{"compound": "initially bare tetragonal SrTiO3(001), SrO-ended, after adsorbing 2.5 HCl per nm²", "system": "1.21 nm² cell", "method": "r2SCAN+rVV10", "remark": "from a provisional projection", "mean ICOHP of the intact back bonds to Sr, Ti before the modification (surface O bonded to 1 H of the added atoms) [eV]": -2.29, "mean ICOHP of the intact back bonds to Sr, Ti after the modification (surface O bonded to 1 H of the added atoms) [eV]": -1.29}